Simulation summary

Formula	Space group	Theory	Volume [Å³ per atom]
InScY2N	P4/mmm	DFT-r2SCAN	21
HfIr2Si	Cmcm	DFT-r2SCAN	15
RhCo3Fe4	P4/mmm	DFT-r2SCAN	12
Nb3SiP6O24	R3	DFT-r2SCAN	13
Zn2PtSc	Pmmn	DFT-r2SCAN	16
RbGaSnTe3	Cmcm	r2SCAN+rVV10	35
AgGe2AsS6	C2/c	DFT-r2SCAN	22
IrFe3La2Ge4	P-4m2	DFT-r2SCAN	18
Cs3Na2PuCl9	P-3m1	r2SCAN+U	32
Mo2GaCsO8	P-3m1	DFT-r2SCAN	19
Mo2CaB6	Immm	DFT-r2SCAN	10
Sm6IO12	R-3	DFT-r2SCAN	15
MoMgCa2N4	Pmn21	DFT-r2SCAN	15
Ru4NdP12 skutterudite	-	DFT-r2SCAN	15
Sc5Au	C2/m	DFT-r2SCAN	23
ordered Ta2.5Nb0.5Mo2	P4/mmm	DFT-r2SCAN	17
Mg3HgO4	Pmn21	DFT-r2SCAN	13
Ga2RhTi	Cmcm	DFT-r2SCAN	15
Np2UTl3Te6	C2/m	r2SCAN+rVV10	36
TiAu6Al2	Fmmm	DFT-r2SCAN	17
Zr2Au3Al2	C2/m	DFT-r2SCAN	18
Ga2V2Nb	C2/m	DFT-r2SCAN	15
TiVWCo9	R3m	DFT-r2SCAN	11
C15H17Cl2NO	Cc	r2SCAN+rVV10	9